Simulation summary

Within HSE06 on r²SCAN geometries, an In atom (bonded to 5 O; 3.92 Å from the defect) at an O vacancy holding one H (charge -1; as H on metal; the missing O was bonded to 3 In; nearest metals In at 2.0 Å, In at 2.6 Å, In at 2.9 Å, Zn at 3.1 Å and In at 3.6 Å) in low-density a-InGaZnO4 model with ρ = 4.75 g·cm⁻³ (remark: such values missed their lab check, which had only other elements; a learned potential made the glass; metals trap two of the electrons, and in HSE06 such forms are almost never as stable as charge +1) is found to have a C_Q(¹¹⁵In) of 246 MHz.